orthorhombic N<sub>6</sub>OP<sub>4</sub> (space group Pnnm), hole carriers
functional: HSE06 with spin–orbit coupling
Seebeck coefficient at 900 K (doping 1e+18 per cm³): 852 μV/K
Seebeck coefficient at 900 K (doping 1e+19 per cm³): 653 μV/K
Seebeck coefficient at 900 K (doping 1e+20 per cm³): 455 μV/K
Seebeck coefficient at 900 K (doping 1e+21 per cm³): 256 μV/K

orthorhombic Ge<sub>2</sub>Mg<sub>6</sub>Si (space group Immm), hole carriers
functional: r²SCAN with spin–orbit coupling
remark: The undoped crystal's own electrons and holes change the coefficient by 10 μV/K or more up to 10¹⁹ per cm³ at 600 K and up to 10²⁰ at 900 K, and the second set's often at heavier doping and lower temperature too. Those values, of which some even have their sign reversed, hang on the gap, and on giving electrons and holes the same relaxation time. r2SCAN usually makes a gap too narrow. HSE06 gives these bands a gap of 0.47 eV
Seebeck coefficient at 300 K (doping 1e+18 per cm³): 524 μV/K
Seebeck coefficient at 300 K (doping 1e+19 per cm³): 330 μV/K
Seebeck coefficient at 300 K (doping 1e+20 per cm³): 159 μV/K
Seebeck coefficient at 300 K (doping 1e+21 per cm³): 47 μV/K